Calculated properties

Task: estimate the r²SCAN result for Al2CdTiAs4(213) in I-4.
Answer: surface energy 0.87 J/m²